DFT results

orthorhombic Cu₃P₄S₃Br₃ in Pnma, V(Cu), 8d site (0.18, 0.02, 0.47) by r²SCAN with HSE06 band edges (remark: further charges may be stable) => transition level above valence band (0/-1) 0.03 eV, transition level below conduction band (0/-1) 2.68 eV